DFT results

rhombohedral SiO$_2$ (space group R$\bar{3}$, #148), Ge dopant on a Si site, 1 in every 12 substituted
functional: HSE06
average distance from the dopant site to its 4 nearest neighbors: 1.723 angstrom

W2B (space group I4/mcm), Bi substituting for W, 1 in 16
functional: LDA
remark: doubtful: it includes the strain energy of another functional's geometry
substitution energy: 5.01 eV

tetragonal RhAg$_2$In (space group P4/mmm, #123)
functional: vdW-DF
density of electronic states g(E) within roughly 0.4 eV on either side of the Fermi level: 0.286 states/eV per atom

rhombohedral Fe$_2$Co$_3$(0001) slab (space group R$\bar{3}$m, #166), 12.1-Å-thick slab
functional: r²SCAN
density of electronic states g(E) within roughly 0.2 eV on either side of the Fermi level: 0.588 states/eV per atom
spin polarisation in the vicinity of the Fermi level: -54.59 %
maximum local spin moment: 3.018 μB
orbital moment of the most magnetic element: 0.053 μB

HfAgCuIn, film with its surfaces parallel to the (110) planes, approximately 14 Å thick, with Au on the outermost Ag sites
functional: HSE06
WF: 4.47 eV

orthorhombic Ta$_4$Ga$_2$N (space group Pbam, #55), neutral Ta vacancy (15-fold site), 28 atoms/cell
functional: PBEsol
density of electronic states g(E) within roughly 0.4 eV on either side of the Fermi level: 0.450 states/eV per atom

MgIr4Zn2Ga (space group P4/mmm), neutral Ga-on-Zn antisite (site 2 of 2), 32-atom cell, from the pure elements
functional: PBEsol
E$_{form}$: -1.02 eV

monoclinic Si$_4$C (space group C2/m, #12), neutral Si vacancy (site 3 of 4), 30 atoms/cell
functional: SCAN
density of electronic states g(E) within roughly 0.4 eV on either side of the Fermi level: 0.171 states/eV per atom

monoclinic GdTaO$_4$ (space group P2/c, #13)
functional: r²SCAN
maximum local spin moment: 6.752 μB

Pt3Ag5 (space group P4/mmm), neutral Pt vacancy (next to 4 Ag and 8 Pt), 32-atom cell
functional: r²SCAN
mean outward NN displacement Δr around the defect: -0.050 angstrom
maximum host-atom displacement: 0.086 angstrom

hexagonal Co$_{17}$Sb (space group P$\bar{6}$m2, #187), large pair separation
functional: r²SCAN
density of electronic states g(E) within roughly 0.4 eV on either side of the Fermi level: 0.860 states/eV per atom
spin polarisation in the vicinity of the Fermi level: -67.14 %
maximum local spin moment: 1.918 μB
pair association energy (negative favors association): 0.122 eV

rhombohedral Ge$_2$O$_3$ (space group R$\bar{3}$, #148), free-standing 2D crystal, N = 2 layers
functional: rev-vdW-DF2
direction-averaged hole mass m$_h$ (harmonic mean): 1.723 m0

PtPS (space group P213), Se substituting for S, 1 in 16
functional: PBEsol
density of electronic states g(E) within roughly 0.4 eV on either side of the Fermi level: 0.473 states/eV per atom

NbVMn2 (space group P4/mmm)
functional: vdW-DF2
remark: doubtful
mean carrier speed at the Fermi energy: 4.091 10⁵ m/s

rhombohedral NbS$_2$ (space group R3m, #160), free-standing 2D crystal, N = 2 layers
functional: vdW-DF2
calculated band gap: 0.00 eV
experimental value: bulk NbS2 (phase not stated): band gap 0 eV (a metal, no gap)

tetragonal Zr$_5$Fe$_4$Rh(101) slab (space group P4/mmm, #123), 6.2-Å-thick slab
functional: PBEsol
E$_{surf}$: 2.53 J m-2

VMo11, (001) film, about 13 Å thick ({110} on the underlying cubic axes)
functional: SCAN+rVV10
WF: 4.70 eV

tetragonal Hf$_2$TiNbN$_4$(100) slab (space group I$\bar{4}$m2, #119), 4.4-Å-thick slab
functional: r²SCAN
WF: 2.48 eV

trigonal Cs$_2$LiMnH$_6$ (space group P$\bar{3}$m1, #164)
functional: TASK
remark: doubtful: the moment doesn't fit the electron count, so bands are partly filled on this k-mesh
maximum local spin moment: 3.152 μB

YNpH4 (space group P4/mmm)
functional: PBEsol
spin polarisation in the vicinity of the Fermi level: 66.26 %
G$_{Hill}$: 43.13 GPa
isotropic Young's modulus in the Voigt–Reuss–Hill (VRH) scheme: 111.0 GPa
maximum local spin moment: 2.994 μB
energy relative to the composition-weighted average of NpH$_2$ and YH$_2$ in their Fm$\bar{3}$m forms: -0.385 meV per atom
Poisson's ratio ν$_H$ in the Hill approximation: 0.287

rhombohedral CoPtCu$_{12}$ (space group R$\bar{3}$, #148)
functional: MACE-MPA-0 (machine-learned potential)
remark: not the ground state
bulk modulus K: 141 GPa

orthorhombic Fe$_5$As(010) slab (space group Cmmm, #65), 5.9-Å-thick slab
functional: r2SCAN+SOC
magnetic moment: 2.18 μB per atom

monoclinic HfS$_3$ (space group P2$_1$/m, #11), Ga dopant on a S site (site 2 of 3), 1 in every 24 substituted
functional: HSE06+D3(BJ)
substitution energy: 1.80 eV

hexagonal Sr$_2$CaAg$_6$(10$\bar{1}$0) slab (space group P6/mmm, #191), 14.1-Å-thick slab
functional: r²SCAN
E$_{surf}$: 0.78 J m-2

tetragonal Fe$_4$IrAl$_5$(110) slab (space group P4/mmm, #123), 6.1-Å-thick slab
functional: HSE06
calculated band gap: 0.00 eV

ZnTa2O6 (space group P42/mnm), C substituting for O (site 1 of 2), 1 in 24
functional: HSE06
remark: doubtful: two programs disagree under PBEsol
maximum local spin moment: 1.026 μB

trigonal Sc$_3$NiGa$_2$Al$_3$ (space group P31m, #157), Hg dopant on a Ga site, 1 in every 6 substituted
functional: r²SCAN
unit-cell parameter a: 6.661 angstrom
unit-cell parameter c: 4.037 angstrom
average distance from the dopant site to its 9 nearest neighbors: 2.810 angstrom
lattice volume change on a per-atom basis: 1.397 %

rhombohedral LuHCl (space group R$\bar{3}$m, #166), free-standing 2D crystal, 1 ML
functional: r2SCAN+D3(BJ)
remark: doubtful
WF: 3.03 eV

orthorhombic Y$_2$PdAuAl$_4$(010) slab (space group Amm2, #38), 4.3-Å-thick slab
functional: r²SCAN
E$_{surf}$: 1.49 J m-2

orthorhombic ordered Cd$_{0.25}$Hg$_{0.25}$Zn$_{0.5}$Te (space group Amm2, #38), neutral native Te interstitial, supercell size: 32 atoms, reference: pure elements
functional: AM05
remark: doubtful: it includes the strain energy of another functional's geometry
E$_{form}$: 1.92 eV

CdHg3S2Te2 (space group R3m), (11-20) surface, 4.4 Å film
functional: r²SCAN
avg. NN distance r$_{NN}$: 2.588 angstrom
slab thickness between the outermost nuclei: 3.139 angstrom
shortest interatomic distance: 2.473 angstrom

TiWB2 (space group Amm2), (110) surface, 6.6 Å film
functional: rVV10
remark: doubtful: it includes the strain energy of another functional's geometry
E$_{surf}$: 3.38 J m-2